Calculated properties

DFT (PBEsol) run on Nb₂W₂Mo (No. 42) finished: mean atomic volume = 16.3 A^3/atom
DFT (PBEsol) run on Co₈N (No. 225) finished: mean atomic volume = 9.9 A^3/atom
DFT (PBEsol) run on U₂Co₂Al (No. 127) finished: mean atomic volume = 16.4 A^3/atom
DFT (r2SCAN) run on AlGaS₃ (No. 9) finished: mean atomic volume = 24.1 A^3/atom